First-principles data

With r²SCAN + defect scattering theory, we obtain for an O interstitial defect in molybdenum (Im3̄m, no. 229) a residual resistivity per atomic percent in the dilute limit of 7.23 μΩ cm per at.%.